DFT results

Formula	Symmetry	Functional	Result
VCrNiPt	#47	r²SCAN	unscreened Drude plasma energy 4.50 eV; lowest bare plasma energy over all polarisations 3.91 eV; lowest bulk plasmon energy 12.00 eV; solar absorptance αs (opaque) 38 %; visible light transmittance of a 10 nm film 11 %; spectral width of the hyperbolic regime 0.00 eV
Zr4RhPt	Cmmm	r²SCAN	unscreened Drude plasma energy 4.69 eV; lowest bare plasma energy over all polarisations 4.56 eV; lowest bulk plasmon energy 13.18 eV; localized surface plasmon resonance quality factor −ε1/ε2 at 633 nm 0.26; solar absorptance αs (opaque) 38 %; visible light transmittance of a 10 nm film 19 %
Ta2WFe	P4/mmm	r²SCAN	unscreened Drude plasma energy 5.41 eV; lowest bulk plasmon energy 22.19 eV; solar absorptance αs (opaque) 40 %; visible light transmittance of a 10 nm film 16 %; spectral width of the hyperbolic regime 0.00 eV; mean imaginary dielectric constant ε₂ due to interband transitions at wavelengths of 800 to 2500 nm 36
ScIr4CuGa2	#123	r²SCAN	unscreened Drude plasma energy 4.46 eV; lowest bare plasma energy over all polarisations 4.38 eV; lowest bulk plasmon energy 20.04 eV; solar absorptance αs (opaque) 48 %; visible light transmittance of a 10 nm film 21 %; spectral width of the hyperbolic regime 0.00 eV
La2RhAu3Zn4	#115	r²SCAN	unscreened Drude plasma energy 4.14 eV; lowest bare plasma energy over all polarisations 3.75 eV; lowest bulk plasmon energy 11.29 eV; localized surface plasmon resonance quality factor −ε1/ε2 at 633 nm 0.46; solar absorptance αs (opaque) 34 %; visible light transmittance of a 10 nm film 31 %
MgAgZn2	Pmmn	r²SCAN	unscreened Drude plasma energy 7.53 eV; lowest bare plasma energy over all polarisations 6.69 eV; lowest bulk plasmon energy 10.87 eV; localized surface plasmon resonance quality factor −ε1/ε2 at 633 nm 0.36; solar absorptance αs (opaque) 24 %; visible light transmittance of a 10 nm film 12 %
TaNb2In	#123	r²SCAN	unscreened Drude plasma energy 3.77 eV; lowest bare plasma energy over all polarisations 2.88 eV; lowest bulk plasmon energy 19.52 eV; solar absorptance αs (opaque) 42 %; visible light transmittance of a 10 nm film 17 %; spectral width of the hyperbolic regime 0.00 eV
LaYAlSi	#38	r²SCAN	unscreened Drude plasma energy 2.82 eV; lowest bare plasma energy over all polarisations 2.12 eV; lowest bulk plasmon energy 13.24 eV; solar absorptance αs (opaque) 52 %; visible light transmittance of a 10 nm film 29 %; spectral width of the hyperbolic regime 0.00 eV
MgPdInSn	P3m1	r²SCAN	unscreened Drude plasma energy 5.68 eV; lowest bare plasma energy over all polarisations 5.07 eV; lowest bulk plasmon energy 12.63 eV; localized surface plasmon resonance quality factor −ε1/ε2 at 633 nm 0.33; solar absorptance αs (opaque) 35 %; visible light transmittance of a 10 nm film 16 %
Sc8Si3AsTe4	#166	r²SCAN	unscreened Drude plasma energy 2.75 eV; lowest bare plasma energy over all polarisations 2.43 eV; lowest bulk plasmon energy 0.62 eV; photon-energy span of the clear window above the plasmon 0.00 eV; solar absorptance αs (opaque) 58 %; visible light transmittance of a 10 nm film 37 %
Sc5PSe5	#12	r²SCAN	unscreened Drude plasma energy 3.44 eV; lowest bare plasma energy over all polarisations 2.88 eV; lowest bulk plasmon energy 1.33 eV; photon-energy span of the clear window above the plasmon 0.00 eV; solar absorptance αs (opaque) 66 %; visible light transmittance of a 10 nm film 69 %
YAu2Zn6	#123	r²SCAN	unscreened Drude plasma energy 7.04 eV; lowest bare plasma energy over all polarisations 6.14 eV; lowest bulk plasmon energy 11.85 eV; localized surface plasmon resonance quality factor −ε1/ε2 at 633 nm 0.43; solar absorptance αs (opaque) 26 %; visible light transmittance of a 10 nm film 18 %
Sc3PtIn3Ge2	#189	r²SCAN	unscreened Drude plasma energy 3.14 eV; lowest bare plasma energy over all polarisations 2.69 eV; lowest bulk plasmon energy 14.11 eV; solar absorptance αs (opaque) 48 %; visible light transmittance of a 10 nm film 20 %; spectral width of the hyperbolic regime 0.00 eV
Sc6CO2N3	C2/m	r²SCAN	unscreened Drude plasma energy 3.91 eV; lowest bare plasma energy over all polarisations 3.83 eV; lowest bulk plasmon energy 1.44 eV; photon-energy span of the clear window above the plasmon 0.48 eV; solar absorptance αs (opaque) 61 %; visible light transmittance of a 10 nm film 68 %
Pd7Bi2Se2	#12	r²SCAN	unscreened Drude plasma energy 3.66 eV; lowest bare plasma energy over all polarisations 3.08 eV; lowest bulk plasmon energy 11.03 eV; localized surface plasmon resonance quality factor −ε1/ε2 at 633 nm 0.01; solar absorptance αs (opaque) 43 %; visible light transmittance of a 10 nm film 25 %
Hf2MoAl	P4/mmm	r²SCAN	unscreened Drude plasma energy 4.32 eV; lowest bare plasma energy over all polarisations 3.52 eV; lowest bulk plasmon energy 19.02 eV; solar absorptance αs (opaque) 47 %; visible light transmittance of a 10 nm film 20 %; spectral width of the hyperbolic regime 0.00 eV